DFT results

According to r²SCAN, Al3 Ni3 Ru1 Ti1 (Amm2) (uniaxial strain ε = +0.8% along [100]) has a first-shell Ti bond distance (max.) of 2.972 Å and a mean transverse strain ε_trans of -0.207 %.